Task: estimate the WC result for Pb2SSe (Pmm2) (+0.5% uniaxial strain along [010]) (remark: doubtful).
Answer: V/N 27.8 Å^3/atom